Simulation summary

Calculations on Ca2O3Zn (No. 36) with G0W0@r²SCAN, before the exciton yield a theoretical band gap by G0W0, before the exciton of 4.65 eV.

With G0W0@r²SCAN, before the exciton, we obtain for AgO6Sr2Ta (No. 11) a theoretical band gap by G0W0, before the exciton of 1.34 eV.

Calculations on KSi3As3 (Pbam) with G0W0@r²SCAN, before the exciton yield a theoretical band gap by G0W0, before the exciton of 2.39 eV.

With G0W0@r²SCAN, before the exciton, we obtain for In12O19Sr (No. 194) a theoretical band gap by G0W0, before the exciton of 2.16 eV.

Calculations on GeIn2S (No. 122) with G0W0@r²SCAN, before the exciton yield a theoretical band gap by G0W0, before the exciton of 0.62 eV.

With G0W0@r²SCAN, before the exciton, we obtain for TlZnAsO4 (P21) a theoretical band gap by G0W0, before the exciton of 5.70 eV.

With G0W0@r²SCAN, before the exciton, we obtain for LiBS3 (Pnma) a theoretical band gap by G0W0, before the exciton of 2.98 eV.

Calculations on perite (BiClO2Pb) with G0W0@r²SCAN, before the exciton yield a theoretical band gap by G0W0, before the exciton of 3.49 eV.

Calculations on BKO8P2Pb (No. 9) with G0W0@r²SCAN, before the exciton yield a theoretical band gap by G0W0, before the exciton of 7.62 eV.

Calculations on KMgSb (No. 129) with G0W0@r²SCAN, before the exciton yield a theoretical band gap by G0W0, before the exciton of 2.37 eV.

With G0W0@r²SCAN, before the exciton, we obtain for O2Te (No. 19) a theoretical band gap by G0W0, before the exciton of 4.73 eV.

With G0W0@r²SCAN, before the exciton, we obtain for O4SrTe (No. 60) a theoretical band gap by G0W0, before the exciton of 5.40 eV.